Calculations on a Zn atom (neighbours O at 1.92, 1.95 and 2.04 Å; nearest metal Zn at 2.66 Å; 1.81 Å from the defect) with the most spin in its sphere at an O vacancy holding one H (charge 0; as H on metal; the missing O was bonded to 4 Zn; nearest metals Zn at 1.5 Å, Zn at 1.6 Å, Zn at 1.8 Å, Zn at 2.4 Å and Zn at 3.5 Å) in amorphous Ga-Zn oxide (Ga:Zn = 1:2) with DFT-r2SCAN (remark: a learned potential made the glass; this form is never the stable one in HSE06) yield an integrated s spin density within the atom's PAW sphere of 0.081 electrons, a l = 1 projected spin population in the atom's PAW augmentation sphere of 0.074 electrons and a d spin density integrated over the atom's PAW sphere of 0.000 electrons. Calculations on gaseous Ga(CF3)2 (name: bis(trifluoromethyl)gallium) with binary-encounter-Bethe (BEB) theory on G0W0 levels//ωB97X-D3(BJ) (remark: not checked against measurements) yield an E(σ_max) for electron-impact ionization of 113 eV. Calculations on polar orthorhombic Hf₀.₇₅Zr₀.₂₅O₂ (space group 29) with a cation-site Ge fraction of 3.12% (stress-free, one quasi-random Hf23Zr8GeO64 cell, single domain, axis 1 the long one and 3 along the polarization as counted from fluorite) with DFT-r2SCAN (remark: not checked against measurements) yield a second-order elastic constant C11 of 333 GPa, a second-order elastic constant C22 of 398 GPa, a second-order elastic constant C33 of 399 GPa, a second-order elastic constant C23 of 131 GPa, a second-order elastic constant C13 of 96 GPa and a second-order elastic constant C12 of 126 GPa. With r²SCAN+rVV10, we obtain for a Ti atom (in C9H21O3Ti; bonded to 3 O, and to O of the surface) of the adsorbed product of the step O-H* + Ti(OiPr)4 → O-Ti(OiPr)3* + iPrOH on hydroxylated bixbyite In2O3(111), with 3.4 bridging OH per nm² (coverage 0.56 per nm²) (remark: the product may have lower forms) a shortest Ti–O bond length of 1.80 Å, a largest bonded Ti–O distance of 1.91 Å, a r(Ti_ads–O_surf) of 1.70 Å and a height h above the top non-H atom of the adsorbate-free slab of 1.3 Å. With r²SCAN on HSE06 geometries, we obtain for Ag on Zr's site in monoclinic ZrO2 [P21/c] (charge 0, spin 1/2, about C1 symmetry, nucleus: O with 3 Zr at 2.08 to 2.18 Å and 1 O at 2.36 Å, 2.36 Å from the atom with the most spin) (remark: a lower, rearranged state exists) a ¹⁷O quadrupolar coupling constant CQ of -2.87 MHz and a net unpaired spin inside the atomic Voronoi polyhedron of 0.201 electrons. Calculations on the complex formed by nitrogen substituting for oxygen and nitrogen substituting for oxygen in HfSiO₄ [#141] (charge -1, spin 1/2, about C1 symmetry, nucleus: O with 1 Si at 1.62 Å and 2 Hf at 2.18 to 2.23 Å, 2.85 Å from the atom with the most spin) with DFT-HSE06 (remark: this charge is never the stable one) yield an a_iso(¹⁷O) of -7.98 MHz, an anisotropic ¹⁷O hyperfine coupling constant b (A∥ = a + 2b) of -2.57 MHz, a net unpaired spin inside the atomic Voronoi polyhedron of 0.013 electrons, a PAW-sphere s spin population of the atom of 0.001 electrons and a local p-channel spin population (PAW-sphere projection) of 0.011 electrons. With DFT-PBEsol, we obtain for the band of the Ga-O stretch of O bonded to Ga and Mo (mixed with the Mo-O stretch of O bonded to Ga and Mo; one mode per cell) at the reacting site before the step O-MoO2Cl* + H2O → O-MoO2(OH)* + HCl (earlier: MoO2Cl2 binds at O-H and loses Cl as HCl) on OH-terminated amorphous InGaZnO₄ (6.9 OH nm⁻²) (1.2 nm² cell) (remark: not checked against measurements; one small patch, and a learned potential made the glass; less sure, as it couples to atoms that were held) a per-cell infrared absorption intensity for light polarized normal to the surface of 5.7 km/mol. With detailed balance with unit sticking on optB88-vdW//rev-vdW-DF2, we obtain for AlF3 adsorbed on Al/Ru-terminated RuAl(110) (remark: the same calculation in rev-vdW-DF2 missed its lab check on binding energies) a log₁₀ of the desorption rate coefficient in s⁻¹ at 200 °C of -1.1, a log₁₀ of the desorption rate coefficient in s⁻¹ at 300 °C of 1.9 and a log₁₀ of the desorption rate coefficient in s⁻¹ at 400 °C of 4.0. With r²SCAN with semicore states, we obtain for an In atom (bonded to 6 O at 2.10 to 2.37 Å) in amorphous mixed oxide of indium, gallium and zinc in the atomic proportions 1:1:4 (defect-free, quenched sample 6) (remark: such values missed their lab check, which had only other elements; a learned potential made the glass) a quadrupole coupling constant C_Q of ¹¹⁵In of 186 MHz. With r²SCAN+rVV10, we obtain for the reaction N-SiH2(NEt2)* + NH2 → N-SiH2(NEtCHMe)* + NH3 (hydrogen abstraction by a radical; following N-H* + SiH2(NEt2)2 → N-SiH2(NEt2)* + HNEt2; the grafted Si is bonded to one NH of the surface) on β-Si₃N₄(0001) surface with 6.0 NH₂/nm² and 6.0 NH/nm² (1.50 nm² cell) a highest occupied level of the slab relative to the vacuum level before the reaction of -4.36 eV, a slab LUMO energy relative to vacuum before the reaction step of -0.57 eV and a change in the supercell dipole moment along the outward surface normal from the pre-reaction surface to the TS of -0.26 e Å. Calculations on the complex formed by sulfur substituting for oxygen and a gallium monovacancy in beta-Ga₂O₃ (on the Ga site with 4 O neighbours at a mean 1.84 Å and the O site with 3 Ga neighbours at a mean 1.87 Å, net spin 0 μB at charge +3 and 1 μB at charge +2) with DFT-r2SCAN (remark: it has rearranged away from the named sites; the same atoms are lower as another defect; one charge is never the lowest (negative U); the host also self-traps holes; such energies were too low in their lab check) yield a classical (Franck-Condon) emission energy for radiative hole capture at charge +2 of 0.86 eV. With optB86b-vdW, we obtain for a parallel bilayer of MoS2 sliding from AbA BcB to AbA CaC stacking (under a vertical pressure of 8 GPa, sites lettered from the bottom, anions in capitals) (remark: not checked against measurements) a maximum interlayer shear stress of 1890 MPa. With DFT-r2SCAN, we obtain for a free-standing 1.12 nm thick (101) film of CuAl2 [I4/mcm] (18 atomic layers, both faces Al-terminated and cut 0.34 Å above the next Cu layer, with 4.3 H atoms/nm² adsorbed in an ordered layer on the top face, 300 K, current along [1-1-1]) (remark: not checked against measurements; for the clean film: partly reconstructed from the ideal cut) a ballistic conductance relative to the clean film along the same crystal direction of 0.875. Calculations on RhAl (CsCl prototype), Σ5 (310)[001] symmetric tilt GB, Nb on Rh site (one solute atom per 0.84 nm²) with RPBE (remark: not checked against measurements) yield a Rice-Wang change in work of separation per solute atom, solute at its most stable site on either fracture surface (negative if embrittling) of 0.60 eV. Calculations on a Ga atom (bonded to 4 O; 3.18 Å from the defect) at two interstitial H from a split H2 (charge 0; as one H on metal and a hydroxyl; the metals nearest to either H are Zn at 1.6 Å, Zn at 2.5 Å, In at 2.6 Å, In at 2.6 Å and In at 2.8 Å) in amorphous mixed oxide of indium, gallium and zinc in the atomic proportions 1:1:2 with DFT-r2SCAN (remark: not checked against measurements; a learned potential made the glass; with the core hole its sign may differ) yield a Ga 1s binding energy shift in the initial-state approximation, relative to the Ga mean in the pristine film of -0.31 eV and a defect-induced initial-state shift in the Ga 1s binding energy of the same atom of 0.12 eV. Calculations on an O atom (bonded to 2 In and 2 Zn; 3.26 Å from the defect) at interstitial H (charge -1; as H on metal; nearest metals Zn at 1.6 Å, In at 2.0 Å, Zn at 2.4 Å, Zn at 2.7 Å and Zn at 3.1 Å) in amorphous In-Zn oxide (In:Zn = 1:1) with HSE06 on r²SCAN geometries (remark: such values missed their lab check; a learned potential made the glass; usually not the lowest form at this charge; includes a lasting rearrangement of the glass) yield a ¹⁷O C_Q of 2.17 MHz. With r²SCAN+rVV10, we obtain for a free-standing (101) film of 6 cation layers cut from tetragonal (P42/nmc) ZrO2 (indexed on a 3.6 × 3.6 × 5.2 Å cell, with 2 H2O taken up on each face, doped with 1 Ti for Zr per 45 Å² cell, dopants in the middle layers) (remark: not checked against measurements) an average ECN of Ti of 4.2, an avg. bond length (Ti) of 1.904 Å, a mean Bader charge qB of titanium of 2.32 e and a mean Δ(bond vector) far from dopants of 0.02 Å. Calculations on the complex formed by carbon substituting for aluminum and germanium substituting for aluminum in alpha-Al₂O₃ (charge +1, spin 1/2, about C3 symmetry, nucleus: Al with 6 O at 1.88 to 1.96 Å, 2.75 Å from the atom with the most spin) with DFT-HSE06 (remark: the isotropic part lacks core polarization) yield an isotropic component of the aluminum-27 hyperfine interaction of -6.80 MHz and a b(²⁷Al) = (A∥ − A_iso)/2 of 1.58 MHz. With HSE06 ΔSCF on r²SCAN geometries, we obtain for the complex formed by boron substituting for beryllium and boron substituting for beryllium in wurtzite BeO (charge -2, atom: B with 2 O at 1.44 to 1.60 Å, 1 B at 1.53 Å and 1 Be at 2.09 Å, part of the defect) (remark: such values missed their lab check, which had only other elements) a B 1s BE shift referenced to the boron-on-beryllium defect with charge +1 of -6.11 eV. Calculations on a Zn atom (bonded to 4 O; 2.53 Å from the defect) at interstitial H (charge +1; as a hydroxyl; nearest metals Zn at 2.5 Å, In at 2.6 Å, In at 2.7 Å, Zn at 2.9 Å and In at 3.1 Å) in amorphous mixed oxide of indium, gallium and zinc in the atomic proportions 2:1:2 with DFT-r2SCAN (remark: such values missed their lab check; a learned potential made the glass) yield a ⁶⁷Zn quadrupole coupling constant (C_Q) of -16.1 MHz and a quadrupole asymmetry parameter η of 0.56. With rev-vdW-DF2//r²SCAN+rVV10, we obtain for the reaction Hf* + 4 F* + 4 CH3OH(g) → Hf vacancy + Hf(OCH3)4(g) + 4 HF(g) at a top Hf atom (originally bonded to 6 F; already out on the surface, 6.3 Å from its lattice site) on fluorinated monoclinic HfO₂(1̄11) surface at a F coverage of 18.3 nm⁻² (in a rebuilt form of the surface, 1.31 nm² cell) (remark: r2SCAN+rVV10 missed its lab check on which materials etch; the surface has many rebuilt forms, and lower ones may exist; the surface is metastable, as it has a lower form) an energy change of the overall reaction per etched atom of 3.79 eV. With DFT-r2SCAN, we obtain for gallium substituting for lanthanum in hexagonal La₂O₃ a nearest-neighbour distance dNN of Ga (neighbour: O), charge +2 of 1.84 Å, a gallium displacement from the lattice site in the +2 charge state of 0.57 Å, a nearest-neighbour distance dNN of Ga (neighbour: O), charge 0 of 1.86 Å, a gallium displacement from the lattice site in the 0 charge state of 0.78 Å, a nearest-neighbour distance dNN of Ga (neighbour: O), charge -2 of 2.15 Å and a gallium displacement from the lattice site in the -2 charge state of 0.40 Å. With DFT-HSE06, we obtain for the complex formed by beryllium substituting for aluminum and carbon substituting for nitrogen in AlN (in its lowest form at each charge) (remark: not checked against measurements) a relaxation volume of the defect with charge -1, electron chemical potential at the VBM of 0.6 Å^3, a charge-state -1 relaxation volume, Fermi level pinned to the conduction band edge of -6.4 Å^3, a gradient of formation energy against tensile biaxial strain, (001) plane, charge -1, p-type limit (EF at VBM) of -133 meV/% and a linear coefficient of E_f(ε) for uniaxial stress in the [100] direction, ε > 0 in tension, charge state -1, εF at the VBM of -47 meV/%. With LC-ωPBE-D3(BJ)/SMD//B3LYP-D4, we obtain for the B-O bond-breaking step in the acid hydrolysis of borosilicate glass by aqueous H₃O⁺ (cluster model B(OH)₂-OSi(OH)₃) (4 further explicit waters, etchant at 1 mol/L, an alternative to the lowest path found, associative path) (remark: this method missed its lab check; probably too high, as the hydronium must stay beside the bond) an overall free-energy barrier ΔG‡ (25 °C, largest climb from the reactants or any earlier minimum) of 65.1 kJ/mol. Calculations on the reaction SnCl2(g) → SnCl2* (addition to dangling bonds; the Sn atom bridges the two sites) at the two atoms of one dimer (bare Ge and bare Ge) on bare Ge(001)-2×1 surface (2.56 nm² cell) with rev-vdW-DF2//r²SCAN+rVV10 (remark: not checked against measurements; one of the step's bonds has already formed) yield a binding energy before reaction (negative if bound) of -0.83 eV. Calculations on Ge-doped InAlP₂ (P-4m2, 1.4×10²¹ cm⁻³, 12.5% of In sites substituted) (ordered alloy, periodic array of neutral dopants, at the undoped r2SCAN lattice, no spin-orbit coupling) with TASK on r²SCAN geometries (remark: not checked against measurements; one dopant per cell can't show mixed charge states) yield a free-carrier-to-dopant ratio n_free/N_dop (carriers in host bands) of 0.00. Calculations on a w-Al₀.₆₇Sc₀.₃₃N(0001) capacitor (Pt(111) electrodes, shorted, V = 0) (8 cation planes thick, ordered alloy with zigzag chains of the rarer cation, fcc Pt strained to fit the film, abrupt single-domain model, with 1 N removed and 1 O added for each outermost cation at its top interface) with PBEsol on r²SCAN+rVV10 geometries (remark: not checked against measurements; a band edge is near the Fermi level in r2SCAN+rVV10, so carriers may spill into the film; such voltages were far off in lab checks, mostly with the wrong sign) yield a (φn^top − φn^bottom)/e at zero displacement field of -0.98 V. Calculations on the reaction PH2C(CH3)3(g) → PHC(CH3)3* + H* (dissociative adsorption) at facing atoms of two dimer rows (bare Si and bare Si) on bare Si(001)-2×1 surface (2.36 nm² cell) with rev-vdW-DF2//r²SCAN+rVV10 (remark: not checked against measurements; a state with two lone dangling bonds may have a lower, spin-polarized form) yield a reaction energy ΔE, separated reactants → product of -1.84 eV. With rev-vdW-DF2, we obtain for the band of the O-H stretch of OH bonded to Si (one mode per cell) at the reacting site after the step O-H* + SiMe3(NMe2) → O-SiMe3* + HNMe2 on α-cristobalite SiO2(101) with 4.9 single silanols per nm² (1.6 nm² cell) (remark: the product may have lower forms) a mean internuclear distance r of the bonds taking part in the stretch of 0.972 Å. Calculations on the gas-phase electron–ReOF₅ collision process yielding the ReF₅⁺ fragment ion, a neutral O atom and 2 free electrons with CCSD(T)//ωB97X-D3(BJ) (remark: not checked against measurements; some of this molecule's thresholds have a large triples correction) yield a 0 K thermochemical threshold energy of 15.47 eV. With DFT-HSE06, we obtain for germanium substituting for yttrium in C-type Y₂O₃ (charge 0, spin 1/2, on the Y site with 6 O at a mean 2.28 Å, about C3 symmetry, nucleus: Y with 6 O at 2.26 to 2.31 Å, 5.17 Å from the atom with the most spin, mean of 3 alike) (remark: this charge is never the stable one; the isotropic part lacks core polarization) an isotropic part of the ⁸⁹Y hyperfine tensor of -0.52 MHz and an anisotropic ⁸⁹Y hyperfine parameter b (A∥ = a + 2b) of -0.03 MHz. With RPBE ΔSCF on r²SCAN+rVV10 geometries, we obtain for an F atom (bonded to 3 Ta of the surface; one of 2 alike) of reacted NF3 (split into N (on Ta) and 3 × F (on Ta)) on bare (110)-oriented tantalum surface (coverage 0.81 per nm²) (remark: not checked against measurements; other products may be lower) a ΔBE(F 1s) vs. F bonded to N in NF₃(g) (adsorbate-free surface work function Φ added) of -4.30 eV.